Calculated properties

crystal & space group & system & method & remark & result \\
\hline
LaBi & Fm-3m, cubic & free carriers (electrons) & r²SCAN + SOC & The undoped crystal's own electrons and holes change the coefficient by 10 μV/K or more up to 10²⁰ per cm³ at 300 K, up to 10²¹ at 600 K and up to 10²¹ at 900 K, and the second set's often at heavier doping and lower temperature too. Those values hang on the overlap, and on giving electrons and holes the same relaxation time. r2SCAN can close a real gap. HSE06 gives these bands no gap & Seebeck coefficient at 600 K and a carrier concentration of 1e+18 cm⁻³ -17 uV/K; Seebeck coefficient at 600 K and a carrier concentration of 1e+19 cm⁻³ -18 uV/K; Seebeck coefficient at 600 K and a carrier concentration of 1e+20 cm⁻³ -21 uV/K; Seebeck coefficient at 600 K and a carrier concentration of 1e+21 cm⁻³ -33 uV/K \\
BaAu$_2$(SO$_4$)$_4$ & C2/m, monoclinic & free carriers (electrons) & r²SCAN + SOC & The electrons are so heavy that they may hop rather than move in bands, which the calculation assumes & Seebeck coefficient at 600 K and a carrier concentration of 1e+18 cm⁻³ -793 uV/K; Seebeck coefficient at 600 K and a carrier concentration of 1e+19 cm⁻³ -594 uV/K; Seebeck coefficient at 600 K and a carrier concentration of 1e+20 cm⁻³ -396 uV/K; Seebeck coefficient at 600 K and a carrier concentration of 1e+21 cm⁻³ -196 uV/K \\
chalcopyrite-type ZnGeP$_2$ & - & free carriers (electrons) & HSE06 + SOC & - & Seebeck coefficient at 600 K and a carrier concentration of 1e+18 cm⁻³ -602 uV/K; Seebeck coefficient at 600 K and a carrier concentration of 1e+19 cm⁻³ -405 uV/K; Seebeck coefficient at 600 K and a carrier concentration of 1e+20 cm⁻³ -224 uV/K; Seebeck coefficient at 600 K and a carrier concentration of 1e+21 cm⁻³ -106 uV/K \\
C$_{10}$H$_{12}$O$_{14}$Y$_2$ & P-1, triclinic & free carriers (electrons) & HSE06 + SOC & The electrons are so heavy that they may hop rather than move in bands, which the calculation assumes & Seebeck coefficient at 600 K and a carrier concentration of 1e+18 cm⁻³ -748 uV/K; Seebeck coefficient at 600 K and a carrier concentration of 1e+19 cm⁻³ -550 uV/K; Seebeck coefficient at 600 K and a carrier concentration of 1e+20 cm⁻³ -350 uV/K; Seebeck coefficient at 600 K and a carrier concentration of 1e+21 cm⁻³ -136 uV/K \\
Ba$_2$InSbSe$_5$ & Cmc2$_1$, orthorhombic & valence-band holes & r²SCAN + SOC & The undoped crystal's own electrons and holes change the coefficient by 10 μV/K or more up to 10¹⁸ per cm³ at 900 K, and the second set's often at heavier doping and lower temperature too. Those values hang on the gap, and on giving electrons and holes the same relaxation time. r2SCAN usually makes a gap too narrow. HSE06 gives these bands a gap of 1.45 eV & Seebeck coefficient at 600 K and a carrier concentration of 1e+18 cm⁻³ 617 uV/K; Seebeck coefficient at 600 K and a carrier concentration of 1e+19 cm⁻³ 419 uV/K; Seebeck coefficient at 600 K and a carrier concentration of 1e+20 cm⁻³ 226 uV/K; Seebeck coefficient at 600 K and a carrier concentration of 1e+21 cm⁻³ 53 uV/K \\
FePTe & P2$_1$/c, monoclinic & free carriers (electrons) & r²SCAN + SOC & The undoped crystal's own electrons and holes change the coefficient by 10 μV/K or more up to 10¹⁹ per cm³ at 900 K, and the second set's often at heavier doping and lower temperature too. Those values hang on the gap, and on giving electrons and holes the same relaxation time. r2SCAN usually makes a gap too narrow & Seebeck coefficient at 600 K and a carrier concentration of 1e+18 cm⁻³ -820 uV/K; Seebeck coefficient at 600 K and a carrier concentration of 1e+19 cm⁻³ -624 uV/K; Seebeck coefficient at 600 K and a carrier concentration of 1e+20 cm⁻³ -426 uV/K; Seebeck coefficient at 600 K and a carrier concentration of 1e+21 cm⁻³ -232 uV/K \\
TlErS2 & R-3m & holes & HSE06 & - & Seebeck coefficient at 600 K and a carrier concentration of 1e+18 cm⁻³ 461 uV/K; Seebeck coefficient at 600 K and a carrier concentration of 1e+19 cm⁻³ 267 uV/K; Seebeck coefficient at 600 K and a carrier concentration of 1e+20 cm⁻³ 104 uV/K \\
La$_2$Ag$_2$O$_2$SeS & P4mm, tetragonal & free carriers (electrons) & HSE06 + SOC & - & Seebeck coefficient at 600 K and a carrier concentration of 1e+18 cm⁻³ -444 uV/K; Seebeck coefficient at 600 K and a carrier concentration of 1e+19 cm⁻³ -251 uV/K; Seebeck coefficient at 600 K and a carrier concentration of 1e+20 cm⁻³ -94 uV/K \\
fluorite-type RaF$_2$ & - & valence-band holes & HSE06 + SOC & - & Seebeck coefficient at 600 K and a carrier concentration of 1e+18 cm⁻³ 855 uV/K; Seebeck coefficient at 600 K and a carrier concentration of 1e+19 cm⁻³ 657 uV/K; Seebeck coefficient at 600 K and a carrier concentration of 1e+20 cm⁻³ 459 uV/K; Seebeck coefficient at 600 K and a carrier concentration of 1e+21 cm⁻³ 262 uV/K \\
Cd$_4$BeS$_5$ & I-4, tetragonal & valence-band holes & HSE06 + SOC & - & Seebeck coefficient at 600 K and a carrier concentration of 1e+18 cm⁻³ 696 uV/K; Seebeck coefficient at 600 K and a carrier concentration of 1e+19 cm⁻³ 498 uV/K; Seebeck coefficient at 600 K and a carrier concentration of 1e+20 cm⁻³ 304 uV/K; Seebeck coefficient at 600 K and a carrier concentration of 1e+21 cm⁻³ 129 uV/K \\
monoclinic InVO$_4$ & C2/m, monoclinic & free carriers (electrons) & r²SCAN + SOC & - & Seebeck coefficient at 600 K and a carrier concentration of 1e+18 cm⁻³ -730 uV/K; Seebeck coefficient at 600 K and a carrier concentration of 1e+19 cm⁻³ -532 uV/K; Seebeck coefficient at 600 K and a carrier concentration of 1e+20 cm⁻³ -333 uV/K; Seebeck coefficient at 600 K and a carrier concentration of 1e+21 cm⁻³ -133 uV/K \\
La$_2$Ti$_2$O$_5$Se$_2$ & C2/m, monoclinic & free carriers (electrons) & r²SCAN + SOC & The undoped crystal's own electrons and holes change the coefficient by 10 μV/K or more up to 10¹⁹ per cm³ at 900 K, and the second set's often at heavier doping and lower temperature too. Those values hang on the gap, and on giving electrons and holes the same relaxation time. r2SCAN usually makes a gap too narrow. HSE06 gives these bands a gap of 1.50 eV & Seebeck coefficient at 600 K and a carrier concentration of 1e+18 cm⁻³ -628 uV/K; Seebeck coefficient at 600 K and a carrier concentration of 1e+19 cm⁻³ -436 uV/K; Seebeck coefficient at 600 K and a carrier concentration of 1e+20 cm⁻³ -244 uV/K; Seebeck coefficient at 600 K and a carrier concentration of 1e+21 cm⁻³ -92 uV/K \\